DFT results

Task: estimate the revPBE result for NbO2 (Pa-3).
Answer: density of states N(E) averaged over approximately EF ± 0.4 eV 0.764 states/eV per atom

Q: What does GGA-PBE give for cubic CoSe2 (under uniaxial strain of +2% in the [111] direction)?
A: The density of states N(E) averaged over approximately EF ± 0.4 eV is 0.724 states/eV per atom, the E_strained − E_unstrained is 3.024 meV/atom and the uniaxial stress (tension positive) is 2.831 GPa.

Task: estimate the DFT-LDA result for InCuO (C2/c) (pressurized to 2.5 GPa).
Answer: density of states N(E) averaged over approximately EF ± 0.4 eV 0.217 states/eV per atom

Q: What does GGA-PBEsol give for Pb3Si4C5Ge2 (Cm) (fixed Sn3Si4C5Ge2 cell)?
A: The density of states N(E) averaged over approximately EF ± 0.4 eV is 0.237 states/eV per atom.

Q: What does DFT-LDA give for HfTiSi2 (Pmc21) (+3% biaxial strain in the (001) plane)?
A: The density of states N(E) averaged over approximately EF ± 0.4 eV is 0.360 states/eV per atom, the E_strained − E_unstrained is 24.18 meV/atom and the average in-plane stress (tensile positive) is 8.151 GPa.

Q: What does GGA-PBEsol give for HfTa2C3 (C2/m)?
A: The density of states N(E) averaged over approximately EF ± 0.4 eV is 0.283 states/eV per atom.

Q: What does DFT-LDA give for ZrGe2SiSe8 (Imm2) (pressurized to 4 GPa)?
A: The density of states N(E) averaged over approximately EF ± 0.4 eV is 0.470 states/eV per atom.

Q: What does GGA-PBE give for WS2 (Pa-3)?
A: The density of states N(E) averaged over approximately EF ± 0.4 eV is 1.034 states/eV per atom.